Simulation summary

Formula; Space group; Method; Remark; Energy relative to the composition-weighted average of Si2N2O and Ge2N2O in their Cmc21 forms [meV per atom]
Si3GeN4O2; P1, triclinic; HSE06; doubtful: it includes the strain energy of another functional's geometry; 1.786